First-principles data

Crystal & Case & Theory & Remark & Result \\
\hline
decomposition of surface-bound CH3CH(CH3)CH2CH(CH3)CH3 to surface-bound CH3CH(CH3)CH2C(CH3)CH3 and hydrogen adatom on Ru(0001) & - & optB88-vdW//rev-vdW-DF2 & the same calculation in rev-vdW-DF2 missed its lab check & activation energy from the adsorbed reactant 0.95 eV; ETS − E(gas-phase reactant) 0.06 eV \\
reaction MoCp(CO)2(NO)* → Mo(CO)2(NO)* + (Cp)* on Mo(110) precovered with 1.1 (Cp) per nm² & lateral cell area: 1.75 nm² & rev-vdW-DF2 & this method missed its lab check on clean surfaces' barriers; it may split as it lands; DFT didn't follow the whole path & activation energy from the adsorbed reactant 2.68 eV \\